Computed values

Calculations on the H-Cl pair (H_i–Cl_O) in baddeleyite (zirconia) (q = +2, 3-coordinate O site, point group C1) with RPBE at r2SCAN's lattice yield a H-O bond distance at the defect site of 0.980 Å and a d(H···O) from the defect H to the closest acceptor it faces of 1.985 Å.